DFT results

1. the gas-phase dissociative ionization e⁻ + TiF2Cl → TiFCl + F⁺ + 2 e⁻: CCSD(T)//ωB97X-D3(BJ) (remark: not checked against measurements) reaction threshold energy from thermochemistry at 0 K 23.71 eV
2. As DB (neighbors: 2 Ga, 1 Al) near the Al2O3/GaAs(001) interface (As-terminated GaAs), 1.0 Å into the GaAs from interface 2, the lower As-terminated (001) face of GaAs against Al2O3, total charge 0, reaction: As• + H2 → As-H + H: HSE06 (remark: one path at one site in one model; the released atom ends up bonded, not free; not checked against measurements) activation barrier in the forward direction 0.58 eV
3. cubic ruthenium monoaluminide in #221, Cr_Ru at the (110) APB, fault vector 1/2[1-11], slid laterally off the ideal configuration: RPBE on r2SCAN geometries (remark: not checked against measurements) segregation energy at the site closest to the fault plane (negative = bound) -0.012 eV, minimum segregation energy among sites near the fault, negative if attractive -0.033 eV
4. polar orthorhombic HfO2 (space group Pca2₁), (001) film at 0% in-plane biaxial strain, single-domain switching, polar and nonpolar (spacer) layers trading places: RPA@r2SCAN on r2SCAN+rVV10 geometries (remark: not checked against measurements) transition-state energy for polarization switching, relative to the initial polar state 88.4 meV per formula unit
5. gaseous Ta(allyl)Cl4, name: (allyl)tetrachlorotantalum: binary-encounter-Bethe (BEB) theory on Hartree-Fock orbitals with an ωB97M-V threshold (remark: not checked against measurements; Hartree-Fock's electronic state may differ from DFT's) rate coefficient for ionization by electron impact (Maxwell–Boltzmann distribution, k_BT_e = 2 eV) 3.9e-16 m³/s, rate coefficient for ionization by electron impact (Maxwell–Boltzmann distribution, k_BT_e = 3 eV) 3.7e-15 m³/s, rate coefficient for ionization by electron impact (Maxwell–Boltzmann distribution, k_BT_e = 5 eV) 2.7e-14 m³/s, rate coefficient for ionization by electron impact (Maxwell–Boltzmann distribution, k_BT_e = 10 eV) 1.5e-13 m³/s
6. electron-impact fragmentation of SiCl3(OAc) gas into the positive ion SiCl3⁺ and the negative ion OAc⁻: PBE0-D3(BJ)//ωB97X-D3(BJ) (remark: not checked against measurements) reaction threshold energy from thermochemistry at 0 K 9.59 eV
7. GaAs in F-43m, coherent twin boundary on (111), a rotation twin, under 3% tensile strain along the plane's normal, counting the work against that constant stress: r2SCAN (remark: not checked against measurements) planar fault energy 19.0 mJ/m²
8. threefold-coordinated Si atom with three Si neighbors close to the interface of Si(001) with nitrided SiO2, 1.4 Å into Si from interface 1, EF = E_VBM(Si), H2 molecule reference: HSE06 (remark: one site in one model; not checked against measurements) formation energy starting from the H-saturated site, charge state q = +1 1.28 eV, formation energy starting from the H-saturated site, charge state q = 0 1.20 eV, formation energy starting from the H-saturated site, charge state q = -1 2.02 eV